First-principles data

formula; space group; method; EFM − E_min (minimum over collinear and non-collinear orders) [meV per magnetic atom]
wolframite-type MnMoO4; P2/c; r²SCAN+U; 6